At the r2SCAN meta-GGA level, a Ga atom (bonded to 4 O; 2.85 Å from the defect) at an O vacancy holding two H (charge +2; as one H on metal and a hydroxyl; the missing O was bonded to 2 In and 2 Zn; nearest metals In at 1.9 Å, In at 2.1 Å, Zn at 2.4 Å, Zn at 3.1 Å and Ga at 3.6 Å) in InGaZnO4 (amorphous, low density, 5.53 g/cm³) (remark: such values missed their lab check; a learned potential made the glass) shows a quadrupole interaction constant C_Q of the ⁷¹Ga nucleus of -15.7 MHz and an EFG asymmetry parameter η of 0.57.